DFT results

Crystal, Space group, System, Method, Result
Mg2ZnO3, Cmc21, -, r2SCAN meta-GGA, phonon contribution to the Helmholtz free energy (T = 50 K) 70 meV/atom; phonon contribution to the Helmholtz free energy (T = 100 K) 69 meV/atom; phonon contribution to the Helmholtz free energy (T = 200 K) 62 meV/atom; phonon contribution to the Helmholtz free energy (T = 298 K) 48 meV/atom; phonon contribution to the Helmholtz free energy (T = 600 K) -31 meV/atom; phonon contribution to the Helmholtz free energy (T = 1000 K) -190 meV/atom
beta-osmium tetraphosphide, -, T = 600 K, r2SCAN meta-GGA, a-axis lattice thermal conductivity 12 W/m-K; lattice thermal conductivity κl in the b direction 12 W/m-K; κL along c 12 W/m-K